DFT results

When rutile GeO₂ (P4₂/mnm, no. 136) is calculated with DFT-r2SCAN, the K0 is 255 GPa. As measured, it has a bulk modulus of 250 GPa (rutile type). When NiAs-type BaO (P63/mmc) is calculated with MS0, the volume per atom is 20.5 A^3/atom. When C₈H₄Cl₂N₂ (C2/c, no. 15) (2 GPa) is calculated with HSE06+D3(BJ), the calculated smallest direct gap is 3.356 eV and the hole eff. mass (directional harmonic avg.) is 1.420 mₑ. When Ca₆GeO₂Si (P4/mmm, no. 123) is calculated with SevenNet-l3i5 (machine-learned potential), the K0 is 70 GPa.